DFT results

formula; space group; method; volume per atom [Å^3/atom]
Zn8S4Te3Se; P3m1; GGA-PBE; 24.0